Simulation summary

Cu₇O₃(AsO₄)F₅ (Fdd2) by r2SCAN → compression modulus 122 GPa
Y₂PtSe₄ (P1̄) by r2SCAN+rVV10 → calculated minimum direct energy gap 1.10 eV
VMnC (Pmn2₁) by r2SCAN → compression modulus 152 GPa
Cr3Ir4MoO20 (P1), (100) surface by r2SCAN → surface energy per unit area 0.88 J m⁻²
In₂AsN (I4̄2d) by r2SCAN+rVV10 → volume 20.8 Å³ per atom
MoOs8Ir (Amm2) by r2SCAN → ΔHf -0.06 eV per atom
boron fluoride oxide (Pnma) by r2SCAN → density 2.29 g/cm³, energy relative to the most stable decomposition products 10 meV atom⁻¹, cohesive energy per atom 6.05 eV per atom
V₃BO₆ (Pnma) by r2SCAN+U → magnetic moment per atom 0.60 Bohr magnetons per atom
IrMoO₅ (P2₁/c) by r2SCAN+rVV10 → density 7.94 g/cm³, energy relative to the most stable decomposition products 66 meV atom⁻¹, cohesive energy per atom 5.53 eV per atom, density of states at the Fermi level 0.18 per eV per atom
Cu₃WO₆ (Pa3̄) by r2SCAN+U → ΔE = E(FM) − E(lowest order, noncollinear included) 22 meV per magnetic atom
Ag₂CdGeTe₂Se₂ (C2) by r2SCAN+rVV10 → density 5.91 g/cm³, energy relative to the most stable decomposition products 33 meV atom⁻¹, cohesive energy per atom 3.00 eV per atom
(211) HfFe₄P₂ surface (P4₂/mnm) by r2SCAN → work function φ 4.35 eV
(331) Co₂ZnSi surface (Fm3̄m) by r2SCAN → surface energy per unit area 2.04 J m⁻²
BaIr₅B₃ (P4/nbm) by r2SCAN → density 13.23 g/cm³, energy relative to the most stable decomposition products 270 meV atom⁻¹, cohesive energy per atom 6.39 eV per atom, density of states at the Fermi level 0.58 per eV per atom
Ti6Mn9Ga2Si (C2221) by r2SCAN → compression modulus 88 GPa
BaZnTi₂N₄ (P4/nmm) by r2SCAN → ΔHf -1.26 eV per atom
Ag2CrSi (I4/mmm) by r2SCAN → volume 16.0 Å³ per atom
(110) LiV₇As₈ surface (C2/m) by r2SCAN → surface energy per unit area 1.30 J m⁻²
NbWCo₂ (P1̄) by r2SCAN → volume 14.1 Å³ per atom
Li₃NbO₃ (C2/m) by r2SCAN → density 3.99 g/cm³, cohesive energy per atom 4.99 eV per atom
bixbyite-type titanium sesquioxide by r2SCANh → ΔHf -3.20 eV per atom [experiment: Ti2O3 (β, R-3c): formation enthalpy = -1520.9 kJ/mol (298 K)]
NbAsS5 (R3m) by r2SCAN+rVV10 → magnetic moment per atom 0.00 Bohr magnetons per atom
Ir₂SiO₇ (I4₁/a) by r2SCAN+rVV10 → density 6.48 g/cm³, energy relative to the most stable decomposition products 184 meV atom⁻¹, cohesive energy per atom 5.33 eV per atom
BaVO(H₂PO₄)(PO₄)·H₂O (P2₁/c) by r2SCAN+U → compression modulus 61 GPa